Computed values

ScZn₈ (space group I4/mmm, tetragonal); r²SCAN; plasma frequency 5.62 eV; vF,rms 7.49 ×10⁵ m/s; product of resistivity and mean free path 13.4 ×10⁻¹⁶ Ω m²; minimum plasma frequency 4.97 eV; Drude plasma energy (maximum over directions) 6.75 eV; ρλ product along the best axis 10.1 ×10⁻¹⁶ Ω m²
Ir4PdB4 (space group P-1); r²SCAN; plasma frequency 3.17 eV; vF,rms 3.79 ×10⁵ m/s; product of resistivity and mean free path 20.6 ×10⁻¹⁶ Ω m²; minimum plasma frequency 2.58 eV; Drude plasma energy (maximum over directions) 3.61 eV; ρλ product along the best axis 16.3 ×10⁻¹⁶ Ω m²
YRhGa₃Ge (space group I4mm, tetragonal); r²SCAN; plasma frequency 4.02 eV; vF,rms 6.79 ×10⁵ m/s; product of resistivity and mean free path 21.3 ×10⁻¹⁶ Ω m²; minimum plasma frequency 2.53 eV; Drude plasma energy (maximum over directions) 4.58 eV; ρλ product along the best axis 16.6 ×10⁻¹⁶ Ω m²
CaCoAgGe (space group P4/nmm, tetragonal); r²SCAN; plasma frequency 4.13 eV; vF,rms 5.00 ×10⁵ m/s; product of resistivity and mean free path 15.8 ×10⁻¹⁶ Ω m²; minimum plasma frequency 3.39 eV; Drude plasma energy (maximum over directions) 4.46 eV; ρλ product along the best axis 14.0 ×10⁻¹⁶ Ω m²
FeNi₅Rh₄ (space group C2/m, monoclinic); r²SCAN; plasma frequency 4.83 eV; vF,rms 3.56 ×10⁵ m/s; product of resistivity and mean free path 9.48 ×10⁻¹⁶ Ω m²; minimum plasma frequency 4.29 eV; Drude plasma energy (maximum over directions) 5.23 eV; ρλ product along the best axis 8.36 ×10⁻¹⁶ Ω m²
Y₂RuGe (space group P2₁/m, monoclinic); r²SCAN; plasma frequency 1.83 eV; vF,rms 2.51 ×10⁵ m/s; product of resistivity and mean free path 40.6 ×10⁻¹⁶ Ω m²; minimum plasma frequency 1.37 eV; Drude plasma energy (maximum over directions) 2.15 eV; ρλ product along the best axis 32.8 ×10⁻¹⁶ Ω m²
La3CuAu3 (space group Imm2); r²SCAN; plasma frequency 3.21 eV; vF,rms 3.51 ×10⁵ m/s; product of resistivity and mean free path 19.2 ×10⁻¹⁶ Ω m²; minimum plasma frequency 2.69 eV; Drude plasma energy (maximum over directions) 3.45 eV; ρλ product along the best axis 16.9 ×10⁻¹⁶ Ω m²
Ba₃LaAu₂Ga₆ (space group P6/mmm, hexagonal); r²SCAN; plasma frequency 3.15 eV; vF,rms 3.80 ×10⁵ m/s; product of resistivity and mean free path 22.4 ×10⁻¹⁶ Ω m²; minimum plasma frequency 2.55 eV; Drude plasma energy (maximum over directions) 3.41 eV; ρλ product along the best axis 22.1 ×10⁻¹⁶ Ω m²
LaMg9Al2 (space group I41/amd); r²SCAN; plasma frequency 2.84 eV; vF,rms 3.72 ×10⁵ m/s; product of resistivity and mean free path 24.4 ×10⁻¹⁶ Ω m²; minimum plasma frequency 2.71 eV; Drude plasma energy (maximum over directions) 3.09 eV; ρλ product along the best axis 21.2 ×10⁻¹⁶ Ω m²
SrCu₃Se₃ (space group R3̄, rhombohedral); r²SCAN; plasma frequency 2.15 eV; vF,rms 2.60 ×10⁵ m/s; product of resistivity and mean free path 30.3 ×10⁻¹⁶ Ω m²; minimum plasma frequency 1.49 eV; Drude plasma energy (maximum over directions) 2.41 eV; ρλ product along the best axis 24.0 ×10⁻¹⁶ Ω m²
MnPd₉Te₂ (space group P4/mmm, tetragonal); r²SCAN; plasma frequency 2.81 eV; vF,rms 2.69 ×10⁵ m/s; product of resistivity and mean free path 18.6 ×10⁻¹⁶ Ω m²; minimum plasma frequency 1.83 eV; Drude plasma energy (maximum over directions) 3.19 eV; ρλ product along the best axis 14.6 ×10⁻¹⁶ Ω m²
YMgSn₂ (space group P4/mmm, tetragonal); r²SCAN; plasma frequency 6.55 eV; vF,rms 9.09 ×10⁵ m/s; product of resistivity and mean free path 11.3 ×10⁻¹⁶ Ω m²; minimum plasma frequency 5.59 eV; Drude plasma energy (maximum over directions) 6.99 eV; ρλ product along the best axis 10.2 ×10⁻¹⁶ Ω m²